Computed values

We ran DD-r2SCAN on a defect pair of a carbon vacancy and phosphorus at the carbon position in 4H-SiC (lowest-energy structure taken separately for each charge) (remark: not checked against measurements) and found that its relaxation volume at charge +2, Fermi level at the top of the valence band is 10.1 Å³, its Ω_rel for q = +2 with EF at the conduction-band minimum is 11.1 Å³, its change in formation energy per unit tensile biaxial strain in the (001) plane for charge state +2 with the Fermi level at the valence band maximum is -287 meV/%, its dE_f/dε for uniaxial stress ∥ [100] (ε > 0 in tension, q = +2, EF = E_VBM, min. over orientations) is -179 meV/% and its max. dE_f/dε over orientations (uniaxial stress ∥ [100], tensile ε > 0, q = +2, EF = E_VBM) is -16 meV/%. When scandium at the hafnium position in monoclinic HfO2 in No. 14 (lowest-energy structure taken separately for each charge) is calculated with HSE06 (remark: not checked against measurements), the relaxation volume at charge -1, Fermi level at the top of the valence band is 0.6 Å³, the Ω_rel for q = -1 with EF at the conduction-band minimum is 0.6 Å³, the change in formation energy per unit tensile biaxial strain in the (001) plane for charge state -1 with the Fermi level at the valence band maximum is -36 meV/% and the strain coefficient of the formation energy for uniaxial stress along [100], tension positive, charge state q = -1, EF = VBM is -42 meV/%. We ran HSE06 on selenium at the oxygen position in monoclinic ZrO2 in No. 14 (lowest-energy structure taken separately for each charge) (remark: not checked against measurements) and found that its relaxation volume at charge -1, Fermi level at the top of the valence band is 8.2 Å³ and its Ω_rel for q = -1 with EF at the conduction-band minimum is 8.8 Å³. When phosphorus at the oxygen position in corundum (Al2O3) (lowest-energy structure taken separately for each charge) is calculated with HSE06 (remark: not checked against measurements), the relaxation volume at charge +1, Fermi level at the top of the valence band is 16.2 Å³, the Ω_rel for q = +1 with EF at the conduction-band minimum is 24.4 Å³, the change in formation energy per unit tensile biaxial strain in the (001) plane for charge state +1 with the Fermi level at the valence band maximum is -378 meV/%, the dE_f/dε for uniaxial stress ∥ [100] (ε > 0 in tension, q = +1, EF = E_VBM, min. over orientations) is -152 meV/% and the max. dE_f/dε over orientations (uniaxial stress ∥ [100], tensile ε > 0, q = +1, EF = E_VBM) is -107 meV/%. We ran r2SCAN on the hydrogen interstitial in cubic Cu in No. 225 (most stable position, H coordination: 6 Cu) (remark: rough, from a coarse k-mesh) and found that its defect relaxation volume is 2.9 Å³. When Ru on W's site in W in Im-3m is calculated with RPBE (remark: the same calculation in PBEsol missed its lab check), the defect relaxation volume is -1.8 Å³, the formation energy sensitivity to equibiaxial tensile strain in the (110) plane, ∂E_form/∂ε is 39 meV/% and the dE_f/dε (uniaxial stress ∥ [100], tensile ε > 0) is 15 meV/%. When nitrogen at the sulfur position in zinc-blende ZnS in No. 216 (lowest-energy structure taken separately for each charge) is calculated with r2SCAN (remark: not checked against measurements), the V_rel (q = 0) is -10.5 Å³, the strain derivative of the formation energy in charge state 0 under tensile biaxial strain in the (001) plane is 41 meV/%, the strain sensitivity of the defect formation energy under [110] uniaxial tensile stress, signed minimum over orientations (q = 0) is 19 meV/% and the strain derivative of the defect formation energy for uniaxial stress along [110] (tensile strain positive), charge state 0, maximum over defect orientations is 23 meV/%. When interstitial F in HfSiO4 in I41/amd (in the lowest form on its migration path) is calculated with PBEsol (remark: a rival form or path lies close; not checked against measurements), the relaxation volume at charge +1, Fermi level at the top of the valence band is 8.0 Å³ and the Ω_rel for q = +1 with EF at the conduction-band minimum is 11.7 Å³. We ran r2SCAN on the carbon–vacancy pair in diamond cubic Si in No. 227 (in the lowest-energy configuration along its migration path) (remark: a rival form or path lies close; this method missed its lab check) and found that its relaxation volume at charge -1, Fermi level at the top of the valence band is -31.4 Å³ and its Ω_rel for q = -1 with EF at the conduction-band minimum is -28.5 Å³. When F on O's site next to interstitial H in ZrSiO4 in I41/amd (in its lowest form at each charge) is calculated with r2SCAN (remark: the pair may not be bound; not checked against measurements), the relaxation volume at charge +2, Fermi level at the top of the valence band is 4.3 Å³, the Ω_rel for q = +2 with EF at the conduction-band minimum is 13.1 Å³, the change in formation energy per unit tensile biaxial strain in the (001) plane for charge state +2 with the Fermi level at the valence band maximum is -76 meV/%, the dE_f/dε for uniaxial stress ∥ [100] (ε > 0 in tension, q = +2, EF = E_VBM, min. over orientations) is -111 meV/% and the max. dE_f/dε over orientations (uniaxial stress ∥ [100], tensile ε > 0, q = +2, EF = E_VBM) is 38 meV/%. We ran PBEsol on Mn on Ti's site in rock-salt TiC in Fm-3m (remark: not checked against measurements) and found that its defect relaxation volume is -3.3 Å³, its site-projected magnetic moment at the solute, μ_solute is 2.0 μB, its ΔM_tot (defective minus pristine cell) is 2.4 μB, its formation energy sensitivity to equibiaxial tensile strain in the (001) plane, ∂E_form/∂ε is 86 meV/% and its dE_f/dε (uniaxial stress ∥ [100], tensile ε > 0) is 35 meV/%. When iron at the nickel position in CsCl-type NiAl is calculated with RPBE (remark: not checked against measurements), the defect relaxation volume is -0.1 Å³, the site-projected magnetic moment at the solute, μ_solute is 1.0 μB, the ΔM_tot (defective minus pristine cell) is 1.2 μB, the formation energy sensitivity to equibiaxial tensile strain in the (001) plane, ∂E_form/∂ε is 1 meV/% and the dE_f/dε (uniaxial stress ∥ [100], tensile ε > 0) is 0 meV/%. When the oxygen interstitial in hexagonal Al5W in No. 182 is calculated with r2SCAN, the ΔV_rel, 216-site supercell is 7.1 Å³ and the nearest defect atom–Al distance is 1.83 Å. We ran HSE06 on a defect pair of an oxygen vacancy and nitrogen at the oxygen position in tetragonal GeO2 (lowest-energy structure taken separately for each charge) (remark: not checked against measurements) and found that its relaxation volume at charge -1, Fermi level at the top of the valence band is 4.6 Å³, its Ω_rel for q = -1 with EF at the conduction-band minimum is -3.9 Å³, its change in formation energy per unit tensile biaxial strain in the (001) plane for charge state -1 with the Fermi level at the valence band maximum is -175 meV/%, its dE_f/dε for uniaxial stress ∥ [100] (ε > 0 in tension, q = -1, EF = E_VBM, min. over orientations) is -54 meV/% and its max. dE_f/dε over orientations (uniaxial stress ∥ [100], tensile ε > 0, q = -1, EF = E_VBM) is -42 meV/%. When fluorine at the oxygen position in monoclinic Ga2O3 (lowest-energy structure taken separately for each charge) is calculated with HSE06 (remark: not checked against measurements), the relaxation volume at charge +1, Fermi level at the top of the valence band is 1.5 Å³, the Ω_rel for q = +1 with EF at the conduction-band minimum is 8.9 Å³, the change in formation energy per unit tensile biaxial strain in the (001) plane for charge state +1 with the Fermi level at the valence band maximum is -16 meV/% and the strain coefficient of the formation energy for uniaxial stress along [100], tension positive, charge state q = +1, EF = VBM is 16 meV/%. We ran DD-r2SCAN on a defect pair of the hydrogen interstitial and substitutional aluminum in cubic C in No. 227 (lowest-energy structure taken separately for each charge) and found that its V_rel (q = 0) is 12.2 Å³, its biaxial strain coefficient of the defect formation energy ((001) plane, tensile positive), lowest value over all orientations, charge state 0 is -665 meV/%, its (dE_f/dε_∥)_max over orientations, (001) biaxial strain, tension positive, q = 0 is -587 meV/%, its strain sensitivity of the defect formation energy under [110] uniaxial tensile stress, signed minimum over orientations (q = 0) is -373 meV/% and its strain derivative of the defect formation energy for uniaxial stress along [110] (tensile strain positive), charge state 0, maximum over defect orientations is -207 meV/%. We ran DD-r2SCAN on Cr on Ga's site in wurtzite GaN in P63mc (in its lowest form at each charge) (remark: not checked against measurements) and found that its relaxation volume at charge -1, Fermi level at the top of the valence band is 4.5 Å³, its Ω_rel for q = -1 with EF at the conduction-band minimum is -1.5 Å³, its change in formation energy per unit tensile biaxial strain in the (001) plane for charge state -1 with the Fermi level at the valence band maximum is -98 meV/% and its strain coefficient of the formation energy for uniaxial stress along [100], tension positive, charge state q = -1, EF = VBM is -33 meV/%. We ran r2SCAN on yttrium at the titanium position in anatase TiO2 (lowest-energy structure taken separately for each charge) (remark: not checked against measurements) and found that its relaxation volume at charge -1, Fermi level at the top of the valence band is 15.4 Å³, its Ω_rel for q = -1 with EF at the conduction-band minimum is 16.0 Å³, its change in formation energy per unit tensile biaxial strain in the (001) plane for charge state -1 with the Fermi level at the valence band maximum is -168 meV/% and its strain coefficient of the formation energy for uniaxial stress along [100], tension positive, charge state q = -1, EF = VBM is -68 meV/%. When interstitial Ca in beta-Si3N4 in P63/m (in the lowest form on its migration path) is calculated with HSE06 (remark: not checked against measurements), the relaxation volume at charge +2, Fermi level at the top of the valence band is 4.6 Å³ and the Ω_rel for q = +2 with EF at the conduction-band minimum is 9.0 Å³. When a defect pair of the nitrogen self-interstitial and the hydrogen interstitial in wurtzite AlN (lowest-energy structure taken separately for each charge) is calculated with DD-r2SCAN (remark: not checked against measurements), the relaxation volume at charge -2, Fermi level at the top of the valence band is 13.0 Å³, the Ω_rel for q = -2 with EF at the conduction-band minimum is -1.0 Å³, the change in formation energy per unit tensile biaxial strain in the (001) plane for charge state -2 with the Fermi level at the valence band maximum is -492 meV/%, the dE_f/dε for uniaxial stress ∥ [100] (ε > 0 in tension, q = -2, EF = E_VBM, min. over orientations) is -176 meV/% and the max. dE_f/dε over orientations (uniaxial stress ∥ [100], tensile ε > 0, q = -2, EF = E_VBM) is -175 meV/%. We ran PBEsol on magnesium at the titanium position in C54 TiSi2 (remark: not checked against measurements) and found that its defect relaxation volume is 5.4 Å³, its formation energy sensitivity to equibiaxial tensile strain in the (001) plane, ∂E_form/∂ε is -47 meV/% and its dE_f/dε (uniaxial stress ∥ [100], tensile ε > 0) is -4 meV/%. We ran r2SCAN on Al on Mo's site in Mo in Im-3m and found that its ΔV_rel, 216-site supercell is -1.4 Å³, its nearest defect atom–Mo distance is 2.76 Å and its Bader charge of the Al defect atom is 1.03 e. When tantalum at the aluminum position in cubic RuAl in No. 221 is calculated with r2SCAN, the ΔV_rel, 216-site supercell is 5.4 Å³, the nearest defect atom–Ru distance is 2.62 Å and the Bader charge of the Ta defect atom is 1.43 e. We ran r2SCAN on the platinum interstitial in zinc-blende Si0.5Ge0.5 (chemically ordered alloy, most stable configuration on the diffusion path) (remark: not checked against measurements) and found that its V_rel (q = 0) is 15.7 Å³.